1. HgPbS2 (P-4m2), external pressure of 0.5 GPa: DFT (PBEsol) (remark: without LO-TO splitting) highest phonon wavenumber at q = 0 (without LO–TO splitting) 255 1/cm